Computed values

MgZn2CrN4 (Pmn21) / r2SCAN meta-GGA / modulus of the zinc nuclear quadrupole coupling e²Qq/h: 3.93 MHz / highest-frequency Zn NQR line: 1.11 MHz / electric field gradient (EFG) Vzz at chromium nuclei: -0.28 ×10²¹ V/m² / (Vxx − Vyy)/Vzz at the Cr site: 0.62 / modulus of the chromium nuclear quadrupole coupling e²Qq/h: 1.01 MHz / highest-frequency Cr NQR line: 0.538 MHz
YNi2P2 (P4/nmm) / r2SCAN meta-GGA / ρλ along the worst axis: 33.6 ×10⁻¹⁶ Ω m²
Ba2GeAsP (P2_1/m) / r2SCAN+rVV10 / ρλ along the worst axis: 223 ×10⁻¹⁶ Ω m²
Sc3BSb (Pm-3m) / r2SCAN meta-GGA / modulus of elasticity in shear: 72.8 GPa / E: 171 GPa / lateral contraction ratio ν: 0.18 / density: 4.48 g/cm³ / K: 87.7 GPa / universal anisotropy: 0.14
Sr-Rh-Sn compound SrRh3Sn2 (P6/mmm) / r2SCAN meta-GGA / interband imaginary permittivity ε″ at 0.5 eV: 46 / interband imaginary permittivity ε″ at 0.75 eV: 18 / interband imaginary permittivity ε″ at 1 eV: 12 / interband imaginary permittivity ε″ at 1.25 eV: 25 / interband imaginary permittivity ε″ at 1.5 eV: 24 / interband imaginary permittivity ε″ at 2 eV: 13
C38H18O12S2 (P-1) / r2SCAN+rVV10 / hole eff. mass (4° from a): 7.6 mₑ / mh* (15° from c*): 20 mₑ / mh* normal to the ac plane: 48 mₑ
TlCuScS3 (P21/m) / r2SCAN meta-GGA / R(450 nm): 29 % / R(550 nm): 19 % / R(633 nm): 21 % / R(650 nm): 20 %
C8H8N2O3 (P-1) / HSE06 hybrid DFT / calculated lowest direct bandgap: 4.13 eV / calculated Eg (with SOC): 3.93 eV
Pd5Si (palladium silicide) (C2/m) / r2SCAN meta-GGA / ħω_p: 4.11 eV / √⟨v_F²⟩: 4.44 ×10⁵ m/s / resistivity–mean free path product (ρλ): 13.7 ×10⁻¹⁶ Ω m² / ωp,min: 3.82 eV / largest principal plasma frequency: 4.39 eV / product of bulk resistivity and mean free path (ρ0λ) along the optimal axis: 12.3 ×10⁻¹⁶ Ω m²
CeNI (P4/nmm) / r2SCAN + spin-orbit coupling / valence-band spin-splitting energy: 0.00 meV / k-linear spin-splitting coefficient of the valence band: 0.00 eV Å / conduction band spin-splitting energy: 0.00 meV / spin-splitting strength α in the conduction band: 0.00 eV Å
BaSi (Cmcm) / r2SCAN meta-GGA / dNN(Si–Si): 2.49 Å / minimum barium–silicon bond distance d_min: 3.42 Å
Pd-Cu-Au compound Pd2CuAu (P4/mmm) / r2SCAN meta-GGA / minimum copper–gold bond distance d_min: 2.74 Å / dNN(Pd–Pd): 2.74 Å
V-Fe-Co-Be compound VFeCoBe (F-43m) / r2SCAN + spin-orbit coupling / SO split-off energy: 0.051 eV / valence-band spin-splitting energy: 0.00 meV / conduction band spin-splitting energy: 0.00 meV
TlAg2InCl6 (thallium silver indium chloride) (R3) / r2SCAN+rVV10 / minimum indium–chlorine bond distance d_min: 2.53 Å / minimum silver–chlorine bond distance d_min: 2.68 Å / minimum thallium–chlorine bond distance d_min: 3.05 Å
NaIn2NpCl6 (sodium indium neptunium chloride) (C2/m) / r2SCAN+rVV10 shifted to the HSE06 gap / index of refraction at 589 nm approximately perpendicular to the bc-plane: 1.93 / refractive index n for 589 nm light polarised at 8° to the c axis: 1.93 / nb(589 nm): 1.94
Rb3Pr2SmSe6 (rubidium praseodymium samarium selenide) (C2/m) / r2SCAN+rVV10 / m*h,a: 0.57 mₑ / b-axis hole effective mass: 0.57 mₑ / out-of-plane hole effective mass (⊥ ab): 3.1 mₑ